{"compound": "MgZrO3", "space_group": "P4mm", "method": "LDA", "remark": "doubtful", "average nearest-neighbor distance ⟨dNN⟩ [angstrom]": 2.004, "lattice constant a [angstrom]": 3.923, "⟨dNN⟩ (Zr site, 5-fold coordination) [angstrom]": 2.019}
{"compound": "SnSiO4", "space_group": "P321", "system": "on the lattice of GeSiO4", "method": "PBEsol", "average nearest-neighbor distance ⟨dNN⟩ [angstrom]": 1.722}
{"compound": "Ge₃C", "space_group": "P3m1", "system": "sheared by +4.5% between the [11̄00] and [0001] axes", "method": "PBEsol", "average nearest-neighbor distance ⟨dNN⟩ [angstrom]": 2.113, "minimum first-shell coordination distance d_min of Ge [angstrom]": 1.980, "maximum first-shell bond length around germanium [angstrom]": 2.455}
{"compound": "BaSrZr2O6", "space_group": "Pmm2", "system": "-1.2% uniaxial strain along [001]", "method": "LDA", "remark": "doubtful: the cell's symmetry or starting geometry may have kept it from a lower structure", "average nearest-neighbor distance ⟨dNN⟩ [angstrom]": 2.222, "minimum first-shell coordination distance d_min of Zr [angstrom]": 2.043, "maximum first-shell bond length around zirconium [angstrom]": 2.090, "average lateral strain [%]": 0.266}
{"compound": "rhombohedral Sb", "space_group": "R-3m", "system": "+1.5% uniaxial strain along [11-20], other dimensions held", "method": "PBE", "average nearest-neighbor distance ⟨dNN⟩ [angstrom]": 2.956, "minimum first-shell coordination distance d_min of Sb [angstrom]": 2.956, "maximum first-shell bond length around antimony [angstrom]": 2.968}
{"compound": "Pb4SSe2Te", "space_group": "P3m1", "system": "on the lattice of Hg4SSe2Te", "method": "PBEsol", "average nearest-neighbor distance ⟨dNN⟩ [angstrom]": 2.752, "⟨dNN⟩ (Pb site, 4-fold coordination) [angstrom]": 2.790}
{"compound": "Al₄TeSeS₂", "system": "freestanding sheet", "method": "r2SCAN", "average nearest-neighbor distance ⟨dNN⟩ [angstrom]": 2.378, "vertical height h between the lowest and highest atoms [angstrom]": 5.116, "lattice constant a [angstrom]": 3.757, "lattice constant b [angstrom]": 6.457, "⟨dNN⟩ (Al site, 4-fold coordination) [angstrom]": 2.474}
{"compound": "CdMg₂", "space_group": "Fm3̄m", "system": "in the unit cell of Mg₂Sn", "method": "PBEsol", "average nearest-neighbor distance ⟨dNN⟩ [angstrom]": 2.919, "⟨dNN⟩ (Cd site, 8-fold coordination) [angstrom]": 2.919}